Computed values

We ran r²SCAN+SOC on the (001) facet of La2Au in No. 62 (slab thickness = 14.1 Å) and found that its near-Fermi-level density of states (DOS, window half-width ≈ 0.2 eV) is 1.032 states/eV per atom.
We ran DFT-HSE06 on a film with its surfaces parallel to the (100) planes of TaNb8 (thickness: approx. 10 Å) and found that its near-Fermi-level density of states (DOS, window half-width ≈ 0.2 eV) is 0.624 states/eV per atom.
We ran TM on SiSn in No. 69 and found that its near-Fermi-level density of states (DOS, window half-width ≈ 0.2 eV) is 0.088 states/eV per atom.
When the (001) facet of Ir2Ni in No. 62 (slab thickness = 7.9 Å) is calculated with HISS, the near-Fermi-level density of states (DOS, window half-width ≈ 0.2 eV) is 0.838 states/eV per atom.
When a (10-10) film of YCuPb (about 8 Å thick) is calculated with DFT-PBEsol, the near-Fermi-level density of states (DOS, window half-width ≈ 0.2 eV) is 0.602 states/eV per atom.
We ran BEEF-vdW on the (110) facet of Ti2Mo2Rh in No. 139 (slab thickness = 6.6 Å) and found that its near-Fermi-level density of states (DOS, window half-width ≈ 0.2 eV) is 1.226 states/eV per atom.
We ran vdW-DF-cx on the (11-20) facet of La4N2O in No. 166 (slab thickness = 9.1 Å) and found that its near-Fermi-level density of states (DOS, window half-width ≈ 0.2 eV) is 0.571 states/eV per atom.
When the (110) facet of MnFe3CoNi in No. 99 (slab thickness = 3.5 Å) is calculated with HSEsol, the near-Fermi-level density of states (DOS, window half-width ≈ 0.2 eV) is 0.292 states/eV per atom and the maximum spin magnetic moment on a single atom is 4.097 Bohr magnetons.
When a film with its surfaces parallel to the (110) planes of Zr2TaFe (thickness ~9 Å, Mn replacing the outermost Fe atoms) is calculated with DFT-HSE06, the near-Fermi-level density of states (DOS, window half-width ≈ 0.2 eV) is 0.736 states/eV per atom.
We ran SCAN on the (001) surface of rock-salt GaTe in Fm-3m (17.4 Å film) and found that its near-Fermi-level density of states (DOS, window half-width ≈ 0.2 eV) is 0.354 states/eV per atom.
We ran DFT (LDA) on the (11-20) facet of CaY3 in No. 187 (slab thickness = 7.2 Å) and found that its near-Fermi-level density of states (DOS, window half-width ≈ 0.2 eV) is 1.925 states/eV per atom.
We ran DFT-PBEsol on the (100) surface of CoPdSi in P4/nmm (3.5 Å film) and found that its near-Fermi-level density of states (DOS, window half-width ≈ 0.2 eV) is 1.089 states/eV per atom, its electron spin polarization in an energy window around E_F is -67.87 % and its maximum spin magnetic moment on a single atom is 1.061 Bohr magnetons.
We ran DFT-HSE06 on a film with its surfaces parallel to the (101) planes of Sc3CuAl2 (approximately 12 Å thick, {310} in cubic notation, with gallium replacing the outermost aluminum) and found that its near-Fermi-level density of states (DOS, window half-width ≈ 0.2 eV) is 0.394 states/eV per atom.
When the (10-10) facet of SrPt2CuSi2 in No. 164 (slab thickness = 14.4 Å) is calculated with r²SCAN+SOC, the near-Fermi-level density of states (DOS, window half-width ≈ 0.2 eV) is 0.433 states/eV per atom.
When a film with its surfaces parallel to the (110) planes of Au3Sn2Sb (slab thickness of about 13 Å, indexed in the ordered cell, Sn atoms nearest the surface replaced with Ge) is calculated with HISS (remark: doubtful), the near-Fermi-level density of states (DOS, window half-width ≈ 0.2 eV) is 0.337 states/eV per atom.
We ran r²SCAN+rVV10 on the (100) facet of ScNi2Al2 in No. 129 (slab thickness = 5.7 Å) and found that its near-Fermi-level density of states (DOS, window half-width ≈ 0.2 eV) is 0.689 states/eV per atom.
When a film with its surfaces parallel to the (110) planes of ruthenium diboride (RuB2) (thickness: approx. 7 Å) is calculated with DFT-HSE06, the near-Fermi-level density of states (DOS, window half-width ≈ 0.2 eV) is 0.210 states/eV per atom.
We ran DFT-r2SCAN on L12 ytterbium trialuminide (remark: doubtful) and found that its near-Fermi-level density of states (DOS, window half-width ≈ 0.2 eV) is 0.678 states/eV per atom and its mean Fermi velocity ⟨v_F⟩ is 3.618 10⁵ m/s.
We ran rev-vdW-DF2 on the (10-10) surface of NbTi2C3 in P-3m1 (10.7 Å film) and found that its near-Fermi-level density of states (DOS, window half-width ≈ 0.2 eV) is 0.305 states/eV per atom.
When V3W5 in No. 123 is calculated with r²SCAN+SOC, the near-Fermi-level density of states (DOS, window half-width ≈ 0.2 eV) is 0.524 states/eV per atom.
We ran BEEF-vdW on the (110) facet of Zr3NbN3 in No. 63 (slab thickness = 12.6 Å) and found that its near-Fermi-level density of states (DOS, window half-width ≈ 0.2 eV) is 0.706 states/eV per atom.
We ran DFT-PBEsol on the (101) facet of ScMo2Al4 in No. 139 (slab thickness = 4.1 Å) and found that its near-Fermi-level density of states (DOS, window half-width ≈ 0.2 eV) is 0.791 states/eV per atom.
We ran HSE12s on the (110) facet of HfRu2Ge in No. 225 (slab thickness = 8.8 Å) and found that its near-Fermi-level density of states (DOS, window half-width ≈ 0.2 eV) is 0.302 states/eV per atom.
We ran r²SCAN+SOC on Mg3RhGa2 in No. 71 and found that its near-Fermi-level density of states (DOS, window half-width ≈ 0.2 eV) is 0.433 states/eV per atom.
When MgZr2Pt in No. 99 is calculated with r²SCAN-L, the near-Fermi-level density of states (DOS, window half-width ≈ 0.2 eV) is 0.523 states/eV per atom and the mean Fermi velocity ⟨v_F⟩ is 4.776 10⁵ m/s.
We ran DFT-PBEsol on Ti3Ni2 in No. 123 and found that its near-Fermi-level density of states (DOS, window half-width ≈ 0.2 eV) is 1.236 states/eV per atom.
We ran DFT-PBEsol on the (101) facet of Nb4Sn3 in No. 139 (slab thickness = 3.5 Å) and found that its near-Fermi-level density of states (DOS, window half-width ≈ 0.2 eV) is 0.971 states/eV per atom.
When BaIrGa2 in No. 166 is calculated with HISS, the near-Fermi-level density of states (DOS, window half-width ≈ 0.2 eV) is 0.497 states/eV per atom and the mean Fermi velocity ⟨v_F⟩ is 6.112 10⁵ m/s.
When the (101) surface of NiCu4Al5 in P4/mmm (5.8 Å film) is calculated with mBEEF (remark: doubtful), the near-Fermi-level density of states (DOS, window half-width ≈ 0.2 eV) is 0.388 states/eV per atom.
When the (100) facet of LaRuGe3 in No. 107 (slab thickness = 6.6 Å) is calculated with SG4, the near-Fermi-level density of states (DOS, window half-width ≈ 0.2 eV) is 0.552 states/eV per atom.
We ran optB88-vdW on BaIrPtGa2 in No. 129 and found that its near-Fermi-level density of states (DOS, window half-width ≈ 0.2 eV) is 0.447 states/eV per atom.
When the (0001) facet of Rh2In3 in No. 164 (slab thickness = 5.5 Å) is calculated with r²SCAN+SOC, the near-Fermi-level density of states (DOS, window half-width ≈ 0.2 eV) is 0.455 states/eV per atom.